{"compound": "rhombohedral CdGaPSe", "space_group": "R3m", "method": "GW (G₀W₀@r2SCAN)", "computed smallest direct gap [eV]": 1.635}
{"compound": "tetragonal Pd₈Ta", "space_group": "I4/mmm", "method": "PBEsol", "bulk modulus [GPa]": 216}
{"compound": "SrY2F8", "space_group": "P4/mmm", "method": "PBEsol", "remark": "doubtful", "hole mass (harmonic mean over directions) [m_e]": 2.678}
{"compound": "In2Al4As5Sb", "space_group": "P3m1", "system": "at 8 GPa", "method": "B3PW91", "computed band gap [eV]": 1.64}
{"compound": "orthorhombic AuBa₂CoN₂", "space_group": "Pmmm", "method": "PBEsol", "energy of formation [eV/atom]": -0.44}
{"compound": "TiOF", "space_group": "P41212", "method": "r2SCAN", "net moment [μB/atom]": 0.33}
{"compound": "orthorhombic Ag₂HgPd₄", "space_group": "Immm", "method": "PBEsol", "volume [Å³/atom]": 15.8}
{"compound": "Sr2Pt4AgSb3", "space_group": "P-4m2", "system": "-4.5% uniaxial strain along [001]", "method": "HSE06", "computed band gap [eV]": 0.00}